Calculated properties

AuK2As(110) surface (space group Cmcm, No. 63) by r²SCAN → surface energy 0.34 J/m²
Bi2PdRh(11-20) surface (space group P-3m1, No. 164) by r2SCAN+rVV10 → surface energy 1.07 J/m²
CuSe (space group F-43m), (210) surface by r²SCAN → surface energy 0.49 J/m²
ordered K0.5Li0.5FeSi2O6(001) surface (space group C2/m, No. 12) by r2SCAN+U → surface energy 0.23 J/m²